Calculated properties

With PBEsol on HSE06 geometries, we obtain for N on O's site next to a vacancy of Y in cubic Y2O3 (Ia-3) (charge -3, spin 1/2, on the Y site with 6 O at a mean 2.28 Å, about C1 symmetry, nucleus: O with 4 Y at 2.27 to 2.29 Å, 3.15 Å from the atom with the most spin) a ¹⁷O isotropic hyperfine coupling constant of -2.02 MHz, an A_dip(¹⁷O) (A∥ = A_iso + 2A_dip) of -1.71 MHz, a ¹⁷O quadrupolar coupling constant CQ of -0.80 MHz and a net unpaired spin inside the atomic Voronoi polyhedron of 0.009 electrons.